Simulation summary

compound  case  functional  computed energy band gap [eV]
MgGa2  (0001) film, about 10 Å thick  rVV10  0.00